According to r2SCAN meta-GGA, La incorporated on the Sc sublattice (LaSc) in scandium aluminum nitride ScAl$_7$N$_8$ [Cm] (chemically ordered alloy) has a distance from the La atom to its nearest neighbour, N (charge +1) of 2.23 Å and a displacement of the La atom from the lattice site (charge +1) of 0.19 Å.